Computed values

Rb2SrYbAs2 (space group No. 115) by r2SCAN+rVV10 → average Rb Bader charge 0.72 e, average Sr Bader charge 1.32 e, average Yb Bader charge 1.29 e, average As Bader charge -2.02 e
Na2PdH6 (space group No. 225) by r2SCAN → average Na Bader charge 0.87 e, average Pd Bader charge 0.07 e, average H Bader charge -0.30 e
Ta3W2Mo3 (space group No. 71) by r2SCAN → average Ta Bader charge 0.63 e, average W Bader charge -0.27 e, average Mo Bader charge -0.45 e
HfZr2Pd2Cu2As4 (space group No. 6) by r2SCAN → average Hf Bader charge 1.71 e, average Zr Bader charge 1.57 e, average Pd Bader charge -0.50 e, average Cu Bader charge 0.01 e, average As Bader charge -0.97 e
LaNi4Sn6 (space group No. 42) by r2SCAN → average La Bader charge 1.39 e, average Ni Bader charge -0.38 e, average Sn Bader charge 0.02 e
DyAuSn (space group No. 186) by r2SCAN → average Dy Bader charge 1.61 e, average Au Bader charge -1.35 e, average Sn Bader charge -0.27 e
TlPuO4 (space group No. 14) by r2SCAN+U → average Tl Bader charge 0.87 e, average Pu Bader charge 2.79 e, average O Bader charge -0.91 e
Hf6Rh7Al16 (space group No. 225) by r2SCAN → average Hf Bader charge 1.21 e, average Rh Bader charge -4.17 e, average Al Bader charge 1.37 e
LiBaInBr4 (space group No. 11) by r2SCAN+rVV10 → average Li Bader charge 0.89 e, average Ba Bader charge 1.58 e, average In Bader charge 0.75 e, average Br Bader charge -0.80 e
CaIr2P2 (space group P3221) by r2SCAN → average Ca Bader charge 1.47 e, average Ir Bader charge -0.54 e, average P Bader charge -0.19 e
Cu8GeSe6 (space group No. 9) by r2SCAN → average Cu Bader charge 0.35 e, average Ge Bader charge 0.99 e, average Se Bader charge -0.64 e
Ti5Ru6Sb (space group No. 71) by r2SCAN → average Ti Bader charge 1.45 e, average Ru Bader charge -1.24 e, average Sb Bader charge 0.14 e